First-principles data

Compound & Case & Method & Remark & Binding energy (positive if bound) relative to 2 separate atoms of interstitial H 6.8 Å into the Si (Fermi level at mid-gap of Si0.75Ge0.25) [eV] & Binding energy (positive if bound) relative to 2 separate atoms of interstitial H 6.8 Å into the Si (Fermi level at the CBM of Si0.75Ge0.25) [eV] \\
\hline
Si vacancy with added 2 H near the interface of pseudomorphic Si0.75Ge0.25 on Si(001) & 3.4 Å from interface 1 on the Si side & DFT-r2SCAN & one site in one model; not checked against measurements & 4.70 & 3.92 \\